DFT results

Q: What does PBE+D3(BJ) give for S-site As (AsS) (site 3 of 4) in ordered W0.25Mo0.75S2 [Pmm2] (substitution level 1/16)?
A: The cell parameter a is 3.168 Å, the unit-cell edge length b is 11.93 Å, the c is 5.484 Å, the ⟨d_NN⟩ (dopant site, 3-fold coordination) is 2.529 Å and the lattice volume change on a per-atom basis is -0.383 %.